Calculated properties

We ran PBEsol on the Ca2 Cd1 O3(001) surface in Immm, #71 (15.0 Å thin film) and found that its E_surf is 1.52 J/m^2. We ran PBEsol on neutral Nᵢ in Hf4 Mg1 N5 in I4/m, #87 (30 atoms/cell) and found that its electronic density of states near the Fermi level (within about 0.4 eV) is 0.186 states/eV per atom. We ran r2SCAN on B1 Cu1 S2 in P2₁, #4 and found that its modulus of rigidity (Hill average) is 29.38 GPa, its VRH Young's modulus is 76.70 GPa, its Poisson's ratio from the Hill-averaged bulk and shear moduli is 0.305, its v_L (polycrystal) is 5.367 km/s, its speed of sound (shear waves, polycrystal) is 2.840 km/s and its elastic Debye temperature θ_D is 376.8 K. When a neutral C vacancy in CaPt2B2C in I4/mmm (30-atom cell, from the pure elements) is calculated with SOGGA (remark: doubtful: it includes the strain energy of another functional's geometry), the formation enthalpy is 0.79 eV. We ran r²SCAN+D3(BJ)-ATM on the (110) surface of NbRuCu in I4mm (6.8 Å film) and found that its E_surf is 2.39 J/m^2. When As(Si) in Se8 Si1 Ta4 in F-43m, #216 (substitution level 1/4) is calculated with vdW-DF3-opt2 (remark: doubtful: it includes the strain energy of another functional's geometry), the substitution energy is 0.09 eV. When Mg1 Sn5 Te6 in C2/m, #12 is calculated with HSE06 (remark: doubtful: it includes the strain energy of another functional's geometry), the enthalpy of formation is -0.38 eV per atom. We ran r2SCAN on neutral V(Sn) in Au9 Ba3 Sn2 in C2/m, #12 (28-atom cell, chemical potentials of the pure elements) and found that its formation enthalpy is 0.86 eV. We ran MS0 on Nb(Cd) in Cd1 Te1 (doped with 6.25% niobium) (remark: doubtful: the moment doesn't fit the electron count, so bands are partly filled on this k-mesh) and found that its net spin magnetisation per cell is 2.751 μB and its highest spin magnetic moment among all atomic sites is 1.725 μB. When Ga4 Mo1 V1 Zr1 in I-4m2, #119 is calculated with vdW-DF-cx (remark: doubtful: it includes the strain energy of another functional's geometry), the enthalpy of formation is -0.36 eV per atom. We ran mBEEF on neutral V(In) (site 3 of 5) in Al1 As1 In5 N5 in P1, #1 (24 atoms/cell) (remark: doubtful: a missing or small moment may come from starting with too little spin, or none) and found that its electronic density of states near the Fermi level (within about 0.4 eV) is 0.321 states/eV per atom. When Ag2 Se1 Si1 Sr1 Te3 in P1, #1 is calculated with HSE06, the V/N is 30.1 Å3/atom. We ran MACE-MPA-0 (machine-learned potential) on Al4 Ir2 Ni1 Pt1 in P4mm, #99 and found that its lowest zone-center optical phonon frequency (negative if imaginary) is 57.75 1/cm. We ran rev-vdW-DF2 on Mo2 S2 Se4 Ta1 in Cm, #8 and found that its V/N is 19.9 Å3/atom. We ran PBEsol on ordered Ba₂.₅Sr₀.₅Zn₃Ga in P1, #1 (pair in the far arrangement) and found that its electronic density of states near the Fermi level (within about 0.4 eV) is 0.807 states/eV per atom and its pair interaction energy (negative = attractive) is -0.010 eV. We ran LDA on Au(Mg) in Ag4 Ca1 Mg1 in F-43m, #216 (substitution level 1/4) (remark: doubtful: it includes the strain energy of another functional's geometry) and found that its substitution energy is -0.03 eV. When the Co1 Cu2(001) surface in P2/m, #10 (18.5 Å thin film) is calculated with SevenNet-0 (machine-learned potential), the E_surf is 1.53 J/m^2. We ran PBEsol on In3 P1 Sb2 in P-3m1, #164 and found that its lattice constant a is 4.005 Å, its cell length c is 10.81 Å, its mass density is 6.848 g cm⁻³, its mean nearest-neighbour (NN) spacing is 2.863 Å and its smallest interatomic separation is 2.746 Å. When Ir1 Pd1 Pt6 in P4/mmm, #123 is calculated with WC, the electronic density of states near the Fermi level (within about 0.4 eV) is 1.486 states/eV per atom. When Ni(W) in Ba1 O4 W1 in C2/c, #15 (substitution level 1/4) is calculated with PBEsol, the net spin magnetisation per cell is 4 μB and the highest spin magnetic moment among all atomic sites is 1.474 μB. When the D022 WNi₃(100) surface (3.5 Å thin film) is calculated with HSE06, the electronic density of states near the Fermi level (within about 0.2 eV) is 0.509 states/eV per atom. When Hf substituting for Sc in ScAg3Al2 in P63/mmc (1 in 6) is calculated with r2SCAN, the electronic density of states near the Fermi level (within about 0.4 eV) is 0.405 states/eV per atom. When neutral Bᵢ in Ga5 Mg1 in C2/m, #12 (36-atom supercell, Mg-rich conditions) is calculated with N12 (remark: doubtful: it includes the strain energy of another functional's geometry), the formation enthalpy is 1.46 eV. When a neutral La interstitial in La2PdSi3 in P6/mmm (24-atom cell) is calculated with r²SCAN+SOC, the electronic density of states near the Fermi level (within about 0.4 eV) is 0.387 states/eV per atom. When the Co1 Se2(001) surface in Fd-3m, #227 (7.2 Å thin film) is calculated with PBEsol, the E_surf is 0.55 J/m^2. We ran BEEF-vdW on Ge2 La1 Mn1 Nb1 in I-4m2, #119 (remark: doubtful: it includes the strain energy of another functional's geometry) and found that its enthalpy of formation is -0.46 eV per atom. When the Ca1 Mn1 Ni1 P2(100) surface in I-4m2, #119 (5.7 Å thin film) is calculated with HSE06, the calculated band gap is 0.00 eV. We ran PBEsol on neutral Tl(Al) in Al1 F6 Na1 Tl2 in Fm-3m, #225 (40-atom cell, chemical potentials of the pure elements) and found that its formation enthalpy is 7.96 eV. We ran MACE-MPA-0 (machine-learned potential) on ordered Ga₀.₂₅Al₀.₇₅P₀.₇₅Sb₀.₂₅ in R3m, #160 and found that its enthalpy of formation is -0.42 eV per atom. We ran optB88-vdW on the (010) surface of YAlN2 in Pna21 (3.5 Å film) (remark: doubtful: it includes the strain energy of another functional's geometry) and found that its E_surf is 1.46 J/m^2. We ran mBEEF on LaAuGa2 in R-3m and found that its electronic density of states near the Fermi level (within about 0.4 eV) is 0.443 states/eV per atom. When Pd(Sb) (site 2 of 3) in Sb1 Te1 in P-3m1, #164 (substitution level 1/24) is calculated with r2SCAN (remark: doubtful: the moment doesn't fit the electron count, so bands are partly filled on this k-mesh), the net spin magnetisation per cell is 1.222 μB and the highest spin magnetic moment among all atomic sites is 0.456 μB.